Simulation summary

Mg₆Hf₂ZrIn₃ (space group C2/m, no. 12) by LDA (remark: doubtful: it includes the strain energy of another functional's geometry) → energy relative to the composition-weighted average of Mg₂HfIn and Mg₂ZrIn in their P4/mmm forms 0.049 meV atom⁻¹